compound, symmetry, system, method, result
bare TiN(100), -, "N atom (bonded to 2 C and Hf) of intact adsorbed Hf(NEtMe)4, coverage 0.56 per nm²", r²SCAN on r²SCAN+rVV10 geometries, Bader effective charge of nitrogen in the ground state -1.27 e
wurtzite AlN, P63mc, "O on N's site next to Sc on Al's site, charge +1", DFT-r2SCAN, 2-atom average of the N net atomic charge (Bader) at 3.8 Å from the defect center -2.39 e